Calculated properties

formula; space group; system; theory; remark; result
CoSi3Th; No. 107; -; DFT (LDA); -; electronic density of states near the Fermi level (within about 0.4 eV) 0.377 states/eV per atom
PtAl; -; (001) film, about 10 Å thick, with Si for the outermost Al; DFT-PBE; -; work function φ 4.75 eV
SSeV; No. 186; free-standing 2D crystal, 1-layer-thick film; DFT (LDA); -; magnetic moment 0.22 μ_B/atom
corundum-type indium oxide; No. 167; Ce on the In site (Ce_In), site fraction 1/12; PET-OMat-S+D3(BJ) (machine-learned potential); -; energy of substitution -4.23 eV
PtGe2; -; (100) film, about 12 Å thick, with Pb for the outermost Ge; DFT-r2SCAN; -; electronic density of states near the Fermi level (within about 0.2 eV) 0.507 states/eV per atom
Al3Cu2; No. 164; (10-10) slab, t_film = 3.6 Å; DFT-PBE; -; γ_surf 1.44 J m⁻²
ordered MoS0.5Se1.5; No. 156; neutral S self-interstitial (S_i), periodic cell with 24 atoms; DFT-HSE06; -; "theoretical maximum gap around the Fermi energy 0.731 eV; theoretical gap between the highest occupied and lowest unoccupied levels 0.731 eV"
ordered Ba2GeSe2Te0.5S1.5; No. 6; -; MACE-MPA-0 (machine-learned potential); doubtful: the cell and its end members may not have kept one structure; ΔE_mix vs. P21/m Ba2GeSe2Te2 and P21/m Ba2GeSe2S2 5.516 meV atom⁻¹
CoPtSi2; No. 31; Ag on the Pt site (Ag_Pt), site fraction 1/8; DFT-PBEsol; -; energy of substitution 2.47 eV
D022-ordered CrNi3; -; (100) slab, t_film = 5.2 Å; MEAM (force field); not the ground state; γ_surf 1.93 J m⁻²
titanium orthosilicate; No. 216; neutral vacancy on the Ti sublattice (V_Ti), periodic cell with 24 atoms; PBEsol+U; -; "total spin magnetic moment of the cell 4 μB; maximum site-projected spin moment 0.811 μB"
ordered HfSn0.5Si0.5O4; No. 119; -; DFT-r2SCAN; -; "lattice parameter a 6.703 Å; c-axis length 6.378 Å"